Calculated properties

1. LaY2Ag (P4/mmm, tetragonal): r²SCAN unscreened plasma energy of free electrons 3.27 eV, least unscreened plasma energy over polarisations 2.50 eV, lowest plasmon 11.13 eV, plasmonic quality −ε1/ε2 at 633 nm 0.32, sunlight absorbed by an opaque piece 39 %, daylight through a 10 nm film 28 %
2. Pd2PtAgB (P4/mmm): r²SCAN unscreened plasma energy of free electrons 2.72 eV, least unscreened plasma energy over polarisations 2.37 eV, lowest plasmon 13.66 eV, plasmonic quality −ε1/ε2 at 633 nm 0.35, sunlight absorbed by an opaque piece 38 %, daylight through a 10 nm film 20 %